DFT results

zinc-blende gallium(III) phosphide
functional: r²SCAN
mean on-site force constant Φii of Ga: 172 N/m
mean on-site force constant Φii of P: 206 N/m